DFT results

MgTiSeCl₃ (space group P3m1); r2SCAN+U+rVV10; atomic volume: 23 A^3/atom